First-principles data

* a Ga dangling bond (backed by two Sb and one O) near the interface of Al2O3 on Ga-terminated GaSb(001), 0.2 Å into the GaSb from interface 1, the upper cation-terminated (001) face of GaSb against Al2O3, total charge 0, reaction: Ga• + H2O → Ga-OH + H: HISS + transition-state theory with a kT/h prefactor (remark: one path at one site in one model; the released atom ends up bonded, not free; more than one step, with one saddle converged; the products have a lower arrangement; not checked against measurements) log10 k_r (s⁻¹, ZPE-corrected, T = 125 °C) 0.0, log10 k_r (s⁻¹, ZPE-corrected, T = 400 °C) 5.5
* hydroxylated α-cristobalite SiO2(101) (single silanols, 4.9 OH/nm²), C atom (in C7H13N2Zr; bonded to 3 H and N; one of 2 alike) of the adsorbed product of the step O-Zr(C5H5)(NMe2)2* + NH3 → O-Zr(C5H5)(NH2)(NMe2)* + HNMe2 (earlier: ZrCp(NMe2)3 binds at O-H and loses NMe2 as HNMe2), coverage 0.61 per nm²: HSE06 ΔSCF on r2SCAN+rVV10 geometries (remark: not checked against measurements; the product may have lower forms) shift in C 1s binding energy from that of C bonded to 3 H and N in tris(dimethylamido)cyclopentadienylzirconium vapour 0.49 eV